- O vacancy with added 2 F near the interface of nitrided SiO2 on the polar faces of 4H-SiC, 0.9 Å into the amorphous SiO2 from interface 1, the Si face, (0001), of 4H-SiC against nitrided SiO2: HSE06 (remark: one site in one model; not checked against measurements) binding energy (positive if bound) relative to 2 separate atoms of interstitial F 5.3 Å into the amorphous SiO2 (Fermi level at the VBM of 4H-SiC) 7.95 eV, binding energy (positive if bound) relative to 2 separate atoms of interstitial F 5.3 Å into the amorphous SiO2 (Fermi level at mid-gap of 4H-SiC) 5.30 eV, binding energy (positive if bound) relative to 2 separate atoms of interstitial F 5.3 Å into the amorphous SiO2 (Fermi level at the CBM of 4H-SiC) 2.17 eV
- amorphous SiBCN with 8% H (modelled as Si28B24N54C8H10), reaction Si-N + CH3OH → Si-OCH3 + H-N of one molecule with one Si-N bond, at one 1.79 Å bond picked as typical, with the attacked Si bonded to 4 N, and the leaving N to 3 Si at angles of 114° and 132° to the bond, at the transition state: r2SCAN+rVV10 (remark: the glass is a bond-switching model; other bonds change too; the attacked bond doesn't fully break) net Bader charge of the silicon atom under attack 3.06 e, QTAIM charge of the leaving N atom -2.18 e, Bader charge on the O atom of the molecule -1.31 e, QTAIM charge of the transferred H atom 0.54 e
- Ti5Si3 (space group P6_3/mcm), Sb_{i}: optB86b-vdW on r2SCAN geometries (remark: not checked against measurements; it pushes an atom of Si off its site) solution energy of Sb relative to bulk Sb 0.42 eV
- gas-phase dissociative ionization e⁻ + ZrH(vinyl)3 → ZrH(vinyl)2⁺ + C2H3 + 2 e⁻: ωB97M-V//ωB97X-D3(BJ) (remark: not checked against measurements) thermochemical onset at 0 K 9.63 eV
- Ti3AlC–monoclinic HfO2–Ti3AlC junction with all three layers (001)-oriented, Al on Ti's site (in the electrode's outer plane; nearest its centre are Al at 0.0 Å, O at 1.8 Å and C at 2.1 Å) in a stack: PBEsol on r2SCAN geometries (remark: atoms' shifts narrowly missed their lab check; one small model of the interface; the stack's own moments are left out) defect-induced initial-state Ti 2p core-level shift for one atom 3.9 Å from the defect center -0.05 eV, defect-induced initial-state O 1s core-level shift for one atom 4.1 Å from the defect center -0.04 eV
- cubic diamond (C), N_{C}-O_{C} complex, charge 0, spin 1/2, about Cs symmetry, nucleus: C with 4 C at 1.53 to 1.55 Å, 2.33 Å from the atom with the most spin, mean of 2 alike: DD-PBE0 on HSE06 geometries A_iso(¹³C) 45.4 MHz, dipolar part of the ¹³C hyperfine interaction, (A∥ − A_iso)/2 4.27 MHz, Voronoi spin population of the atom 0.039 electrons
- AlSb (space group F-43m), interstitial Pt: DD-RSH-CAM dNN(Pt–Al) at q = 0 2.52 Å, dNN(Pt–Al) at q = -2 2.43 Å
- Al2Au (space group Fm-3m): r2SCAN bulk modulus B0 118 GPa
- rutile SnO2, In_{Sn}-H_{i} complex, charge +1, spin 1/2, about C1 symmetry, nucleus: O with 2 Sn at 2.17 to 2.18 Å and 1 In at 2.30 Å, with the most spin: HSE06 atomic p spin population ρp (PAW sphere) 0.715 electrons
- aqueous cleavage of the Si-H bond of Si-H at a corner of a ten-atom cage cut from silicon and capped with H, as on a (111) face (a cluster model of silicon) by F⁻ with NH4⁺, associative alternative to the most favorable pathway found, 1 M etchant as a preformed complex, 3 added explicit waters: LC-ωPBE-D3(BJ)/SMD//B3LYP-D4 (remark: this method missed its lab check; rough, as a constrained structure stands in for a saddle) effective activation Gibbs energy at 25 °C (maximum rise above the lowest preceding minimum, reactants included) 140.8 kJ mol⁻¹
- reaction RuCp2* → Ru(Cp)* + (Cp)* on Ru(0001) precovered with 3.8 CO per nm², supercell area of 1.59 nm²: r2SCAN+rVV10//rev-vdW-DF2 (remark: the same calculation in rev-vdW-DF2 missed its lab check on clean surfaces' barriers; the saddle is mainly another motion than the bond's breaking) activation energy from the adsorbed reactant 1.36 eV
- otherwise bare Si(001)-(2×1) strained +1.5% in plane, reaction SiH2Cl* → SiH2* + Cl* (decomposition of an adsorbed fragment; the group's Cl moves to a surface Si atom that is three or more bonds from its site, and its Si atom bonds to a surface Si atom that is two bonds from its site) at the two atoms of one dimer (Si-SiH2Cl and Si-Cl), 2.44 nm² supercell: transition-state theory on rev-vdW-DF2//r2SCAN+rVV10 (remark: r2SCAN+rVV10 missed its lab check on barriers; a state with two lone dangling bonds may have a lower, spin-polarized form; the reference surface relaxed to a lower form) base-10 logarithm of the barrier-crossing rate constant in s⁻¹ at 400 °C 7.7, base-10 logarithm of the barrier-crossing rate constant in s⁻¹ at 600 °C 8.7, base-10 logarithm of the barrier-crossing rate constant in s⁻¹ at 800 °C 9.3, base-10 logarithm of the barrier-crossing rate constant in s⁻¹ at 1000 °C 9.7
- 1T-TiS2 monolayer, free-standing, with adjacent upper-face and lower-face S vacancies at minimum separation and one Ca atom: r2SCAN+rVV10 (remark: not checked against measurements; the empty opening is metastable; the highest hop lies on one face, not in the crossing; assumes that the spin changes freely) penetration barrier through the sheet from the landing site 1.56 eV
- α-cristobalite SiO2(101) with 4.9 single silanols per nm², band of the bend of OH bonded to Ga (2 modes per cell) at the reacting site before the step Ga-O-H* + HfCl4 → Ga-O-HfCl3* + HCl (earlier: GaMe3 binds at O-H and loses Me as CH4, then H2O replaces the grafted group's Me with OH, releasing CH4 (twice)), 1.6 nm² cell: r2SCAN+rVV10 (remark: such values missed their lab check in r2SCAN+rVV10) harmonic freq. (intensity-weighted avg.) 887 1/cm
- θ-Al2O3 (space group C2/m), Si on Al's site, on the Al site with 4 O neighbours at a mean 1.77 Å, net spin 1 μB at charge 0 and 0 μB at charge -1: r2SCAN (remark: one charge is never the lowest (negative U); this method missed its lab check) (0/-1) CTL above the VBM 5.39 eV, (0/-1) CTL below the CBM 0.18 eV
- the first intermediate in the aqueous cleavage of the Si-N bond of Si(OSiH3)2(NH2)-NHSiH3 (a cluster model of silicon oxynitride) by two HF, 3 further explicit waters, etchant at 1 mol/L, its parts already together, associative path; at this point: adduct: B3LYP-D4/C-PCM r(Si–N_leaving) 1.738 Å, interatomic distance between Si and F in the new bond 1.732 Å, entering group–reaction centre–leaving group bond angle 90 degrees